Calculations on CrRhSnO6(1 0 0) (space group No. 102) (outermost layer 3 O, subsurface CrRhSn) with r2SCAN meta-GGA yield an isotropic surface stress f (tensile positive) of 1.5 N/m.
With r2SCAN meta-GGA, we obtain for the (110) surface of ScTi2 (space group Cmcm) (ending in Ti over Sc) an isotropic surface stress f (tensile positive) of 3.4 N/m.
With r²SCAN+rVV10, we obtain for BiGeTe3(11-26) (space group No. 162) (outermost layer 1.5 Te (out of BiGeTe3), subsurface Ge0.5Te1.5 (out of BiGeTe3), BiGe0.5Te1.5 (out of BiGeTe3), BiGeTe1.5 (out of BiGeTe3) and BiGeTe3) an isotropic surface stress f (tensile positive) of 0.1 N/m.
Calculations on Mg2Rh3Zn(1 1 0) (space group No. 65) (outermost layer half a plane of Rh, subsurface Mg, Rh and Zn) with r2SCAN meta-GGA yield an isotropic surface stress f (tensile positive) of 1.5 N/m.